Simulation summary

Ga4SSe3 [P3m1], aluminum atom occupying a gallium lattice site (site 1 of 4), 1 out of 16 / PET-OMat-S+D3(BJ) (machine-learned potential) / substitutional energy -0.45 eV
AlInP2Sn4 [P-6m2] / DFT (PBEsol) / density of states within about 0.4 eV of the Fermi energy 0.432 states/eV per atom